1. ordered In0.5Ga0.25Al0.25Sb0.5As0.25P0.25 (space group Cm): HSE06 calculated E_g 0.98 eV
2. Na2LiBi (space group P6_3/mmc), fixed Na2LiSb cell: PBEsol (remark: doubtful: the gap is so narrow that the bands may be crossed or inverted) calculated E_g 0.10 eV